DFT results

LAK on r2SCAN geometries predicts that an H atom (of a hydroxyl; nearest O at 0.964 and 3.01 Å; its O has Ga at 1.88 Å (which has 3 O), In at 2.21 Å (6 O)) at an O vacancy holding two H (charge +2; as one H on metal and a hydroxyl; the missing O was bonded to 1 In, 1 Ga and 1 Zn; nearest metals Ga at 1.8 Å, In at 2.1 Å, Zn at 2.6 Å, Ga at 3.1 Å and Zn at 3.8 Å) in InGaZnO<sub>4</sub> (amorphous, low density, 4.75 g/cm³) (remark: such values missed their lab check, which had only other elements; a learned potential made the glass) has a ²H C_Q of 0.307 MHz and an asymmetry parameter η of the electric field gradient tensor of 0.08.